DFT results

Calculations on an interstitial F atom neighboring substitutional Sn in Si (charge 0, spin 1/2, about Cs symmetry, nucleus: Si with 4 Si at 2.33 to 2.36 Å, 5.44 Å from the atom with the most spin) with r2SCAN on HSE06 geometries (remark: this charge is never the stable one; probably depends on the cell's size; the isotropic part lacks core polarization) yield an isotropic hyperfine constant a(²⁹Si) of -32.1 MHz and an anisotropic ²⁹Si hyperfine constant b (A∥ = a + 2b) of -1.49 MHz.